Simulation summary

## OH on the fluorinated (0001) surface of wurtzite ZnO, bridging F density 5.6 nm⁻², molecularly adsorbed at 0.92 per nm²
rev-vdW-DF2//r²SCAN+rVV10 results
remark: not checked against measurements; a self-trapped state could be lower; the gap nearly closes, so it's sensitive to the cell and method; the slab has an unscreened polarization field
adsorption energy (negative if bound): -2.06 eV

## TiCl4 adsorbed on Al-terminated γ-TiAl(110) precovered with 6.6 C2H5 per nm², slab cell with a surface area of 1.37 nm²
optB88-vdW//rev-vdW-DF2 results
remark: the same calculation in rev-vdW-DF2 missed its lab check on clean surfaces; the surface itself rearranges; the program warned about an electronic state; an adsorbed state may be short-lived; may include a further rebuilding of the surface
adsorption energy E<sub>ads</sub> (negative = bound): -0.74 eV

## HCHO* on Ru(0001) with C5H5 preadsorbed at 1.9 nm⁻², slab cell with a surface area of 1.59 nm²
RPBE//rev-vdW-DF2 results
remark: the same calculation in rev-vdW-DF2 missed its lab check on clean surfaces
adsorption energy E<sub>ads</sub> (negative = bound): -0.45 eV

## HCHO adsorbed on Mo(110) precovered with 1.1 PhMe per nm², slab cell with a surface area of 1.75 nm²
optB88-vdW//rev-vdW-DF2 results
remark: the same calculation in rev-vdW-DF2 missed its lab check on clean surfaces
adsorption energy E<sub>ads</sub> (negative = bound): -2.35 eV

## Mo(C<sub>6</sub>H<sub>6</sub>)<sub>2</sub> on the Si-terminated (112) surface of tetragonal MoSi<sub>2</sub> bearing 1.2 C<sub>6</sub>H<sub>6</sub> species per nm², slab cell with a surface area of 1.65 nm²
rev-vdW-DF2 results
remark: this method missed its lab check on clean surfaces; an adsorbed state may be short-lived
adsorption energy E<sub>ads</sub> (negative = bound): -1.02 eV
adsorption energy relative to that on the clean surface (positive = destabilized): 0.03 eV

## Al(CH3)2Cl adsorbed on Al-terminated RuAl(100) precovered with 6.5 CH3 per nm², 1.07 nm² cell
rev-vdW-DF2 results
remark: this method missed its lab check on clean surfaces; an adsorbed state may be short-lived
adsorption energy E<sub>ads</sub> (negative = bound): -0.49 eV

## adsorbed HF on ZrSi<sub>2</sub>(021) (axes c < a < b) with Si termination
optB88-vdW//rev-vdW-DF2 results
remark: the same calculation in rev-vdW-DF2 missed its lab check
adsorption energy E<sub>ads</sub> (negative = bound): -0.46 eV

## NbCl<sub>5</sub> on NbSi<sub>2</sub>(10-12) with Si termination and an Nb precoverage of 16.9 per nm², slab cell with a surface area of 1.53 nm²
RPBE//rev-vdW-DF2 results
remark: the same calculation in rev-vdW-DF2 missed its lab check on clean surfaces; the surface itself rearranges; the layer rearranges into a lower form than its reference; an adsorbed state may be short-lived; it may split as it lands; the layer is metastable
adsorption energy E<sub>ads</sub> (negative = bound): -4.76 eV